Computed values

CdSiBi<sub>2</sub> [P-4m2, tetragonal] by LDA -> D<sub>calc</sub> 8.827 g/cm^3, mean nearest-neighbour (NN) spacing 2.912 Å, a 4.315 Å, length of lattice vector c 5.641 Å, average Si-site bond length (8 nearest neighbors) 2.982 Å
WCrO<sub>6</sub> [P42<sub>1</sub>2, tetragonal] by PBEsol -> D<sub>calc</sub> 5.242 g/cm^3, mean nearest-neighbour (NN) spacing 1.749 Å, a 5.006 Å, length of lattice vector c 8.388 Å, average Cr-site bond length (5 nearest neighbors) 1.760 Å
Ga<sub>2</sub>Sb<sub>2</sub>SeTe<sub>5</sub> [Pm, monoclinic] by PBE+D3(BJ) -> D<sub>calc</sub> 6.612 g/cm^3, mean nearest-neighbour (NN) spacing 2.835 Å, a 7.037 Å, b 4.082 Å, length of lattice vector c 9.900 Å, conventional-cell β 103.8 deg
PdTe<sub>2</sub> [Pa-3, cubic] by rev-vdW-DF2 -> D<sub>calc</sub> 8.182 g/cm^3, mean nearest-neighbour (NN) spacing 2.744 Å, a 6.646 Å, average Te-site bond length (3 nearest neighbors) 2.744 Å; vs measured: PdTe2 (CdI2 type, P-3m1): density 8.29 g/cm³ (polycrystal)